Calculated properties

1. Ba4PoTe3 (space group Pm-3m): r2SCAN ε(0) 12.0
2. Ba<sub>2</sub>CaB<sub>2</sub>O<sub>6</sub> (space group C2/m, No. 12): r2SCAN+D4 ε(0) 11.5
3. CaSr3S4 (space group P4/mmm): PBEsol ε(0) 12.4
4. Ba<sub>2</sub>GeSe<sub>4</sub> (space group Ama2, No. 40): PBEsol ε(0) 12.1
5. FrCsAt<sub>2</sub> (space group P4/mmm, No. 123): r2SCAN ε(0) 7.5
6. RbHS (space group Cmcm, No. 63): r2SCAN+D3(BJ)-ATM ε(0) 5.6
7. Pb<sub>3</sub>SnO<sub>6</sub> (space group R-3, No. 148), +2% [11-20] uniaxial strain, lateral dimensions fixed: r2SCAN ε(0) 60.4
8. Rb<sub>2</sub>Ca<sub>2</sub>SbBi (space group P4mm, No. 99), uniaxial [100] strain of -3%: r2SCAN+D4 ε(0) 10.2
9. MgCdZn<sub>2</sub>O<sub>4</sub> (space group I-42m, No. 121): PBEsol (remark: doubtful) ε(0) 9.6
10. BaSrSi<sub>8</sub>O<sub>18</sub> (space group P312, No. 149): r2SCAN ε(0) 8.5
11. Ba<sub>2</sub>AlNbO<sub>6</sub> (space group Fm-3m, No. 225), uniaxial [111] strain of +2.4%: PBEsol ε(0) 29.4
12. ScAl3GeO8 (space group Cm): PBEsol ε(0) 10.3
13. BeTe (space group P4<sub>2</sub>/mnm, No. 136), uniaxial [110] strain of -1%: PBEsol ε(0) 8.2
14. AgAlSiS<sub>4</sub> (space group I-4, No. 82), -0.5% isotropic strain within the (001) plane: r2SCAN ε(0) 7.3
15. RbY<sub>2</sub>TlSe<sub>4</sub> (space group P-6m2, No. 187): r2SCAN ε(0) 14.0
16. Zn<sub>4</sub>TeSe<sub>3</sub> (space group P-43m, No. 215): PBEsol (remark: doubtful) ε(0) 10.9